Calculated properties

r²SCAN predicts that VCuGe₂ (space group P4/nmm) has a Cu NQCC (absolute value) of 11.6 MHz and a maximum copper nuclear quadrupole resonance (NQR) frequency of 5.81 MHz.

r²SCAN+rVV10 predicts that CaCeI4 (space group P2/m) has a total magnetic moment per atom of 0.00 μ_B/atom.